Computed values

According to DFT (r2SCAN), Zr4PtZn in I422 has a G-modulus of 24.7 GPa, a tensile modulus of 69.6 GPa, a Poisson coefficient of 0.41, a crystal density of 8.61 g/cc, a bulk modulus −V(∂P/∂V) of 125 GPa and a universal elastic anisotropy index of 2.0.
At the DFT (r2SCAN) level, orthorhombic YTi2Sn in Cmcm, #63 shows a G-modulus of 52.6 GPa, a tensile modulus of 131 GPa, a Poisson coefficient of 0.25, a crystal density of 5.61 g/cc, a bulk modulus −V(∂P/∂V) of 86.7 GPa and a universal elastic anisotropy index of 0.98.
At the DFT (r2SCAN) level, tetragonal TaRh4In3 in P4/mmm, #123 shows a G-modulus of 64.1 GPa, a tensile modulus of 171 GPa, a Poisson coefficient of 0.33, a crystal density of 11.9 g/cc, a bulk modulus −V(∂P/∂V) of 170 GPa and a universal elastic anisotropy index of 0.44.
According to DFT (r2SCAN), tetragonal La3MgNi2 in P4/mmm, #123 has a G-modulus of 13.7 GPa, a tensile modulus of 37.5 GPa, a Poisson coefficient of 0.37, a crystal density of 6.11 g/cc, a bulk modulus −V(∂P/∂V) of 47.9 GPa and a universal elastic anisotropy index of 0.49.
According to DFT (r2SCAN), cubic Ru2HfGe in Fm-3m, #225 has a G-modulus of 112 GPa, a tensile modulus of 290 GPa, a Poisson coefficient of 0.29, a crystal density of 12.5 g/cc, a bulk modulus −V(∂P/∂V) of 233 GPa and a universal elastic anisotropy index of 0.06.
According to DFT (r2SCAN), orthorhombic Y3As2Se in Immm, #71 has a G-modulus of 56.3 GPa, a tensile modulus of 138 GPa, a Poisson coefficient of 0.22, a crystal density of 5.62 g/cc, a bulk modulus −V(∂P/∂V) of 82.6 GPa and a universal elastic anisotropy index of 0.62.
At the DFT (r2SCAN) level, hexagonal ScV2B6 in P6/mmm, #191 shows a G-modulus of 229 GPa, a tensile modulus of 510 GPa, a Poisson coefficient of 0.11, a crystal density of 4.60 g/cc, a bulk modulus −V(∂P/∂V) of 210 GPa and a universal elastic anisotropy index of 0.48.
According to DFT (r2SCAN), monoclinic YbP5 in P21, #4 has a G-modulus of 39.3 GPa, a tensile modulus of 95.5 GPa, a Poisson coefficient of 0.21, a crystal density of 4.54 g/cc, a bulk modulus −V(∂P/∂V) of 54.7 GPa and a universal elastic anisotropy index of 0.29.
At the r²SCAN+U level, monoclinic NbVO4 in P21/c, #14 shows a G-modulus of 101 GPa, a tensile modulus of 264 GPa, a Poisson coefficient of 0.30, a crystal density of 5.17 g/cc, a bulk modulus −V(∂P/∂V) of 218 GPa and a universal elastic anisotropy index of 1.5.
At the DFT (r2SCAN) level, tetragonal La2MgPd3Si4 in P-4m2, #115 shows a G-modulus of 55.6 GPa, a tensile modulus of 143 GPa, a Poisson coefficient of 0.29, a crystal density of 6.42 g/cc, a bulk modulus −V(∂P/∂V) of 111 GPa and a universal elastic anisotropy index of 0.30.
According to r²SCAN+U, Mg6ZnMnO8 in P4/mmm has a G-modulus of 113 GPa, a tensile modulus of 277 GPa, a Poisson coefficient of 0.22, a crystal density of 4.26 g/cc, a bulk modulus −V(∂P/∂V) of 168 GPa and a universal elastic anisotropy index of 0.19.
At the DFT (r2SCAN) level, tetragonal Ba5Ga2As in I4/mcm, #140 shows a G-modulus of 13.1 GPa, a tensile modulus of 33.3 GPa, a Poisson coefficient of 0.27, a crystal density of 4.88 g/cc, a bulk modulus −V(∂P/∂V) of 24.0 GPa and a universal elastic anisotropy index of 0.32.
At the DFT (r2SCAN) level, orthorhombic Sr2PdZn3 in Pmm2, #25 shows a G-modulus of 17.5 GPa, a tensile modulus of 46.4 GPa, a Poisson coefficient of 0.33, a crystal density of 5.37 g/cc, a bulk modulus −V(∂P/∂V) of 42.1 GPa and a universal elastic anisotropy index of 0.23.
According to DFT (r2SCAN), triclinic Ta3WMo in P-1, #2 has a G-modulus of 75.7 GPa, a tensile modulus of 205 GPa, a Poisson coefficient of 0.35, a crystal density of 16.1 g/cc, a bulk modulus −V(∂P/∂V) of 235 GPa and a universal elastic anisotropy index of 0.07.
At the DFT (r2SCAN) level, tetragonal Sr2IrAuN in P4/mmm, #123 shows a G-modulus of 40.3 GPa, a tensile modulus of 103 GPa, a Poisson coefficient of 0.28, a crystal density of 8.70 g/cc, a bulk modulus −V(∂P/∂V) of 69.5 GPa and a universal elastic anisotropy index of 2.8.
At the DFT (r2SCAN) level, tetragonal Mg3HfPd4 in P4/mmm, #123 shows a G-modulus of 32.2 GPa, a tensile modulus of 87.3 GPa, a Poisson coefficient of 0.36, a crystal density of 8.50 g/cc, a bulk modulus −V(∂P/∂V) of 101 GPa and a universal elastic anisotropy index of 2.7.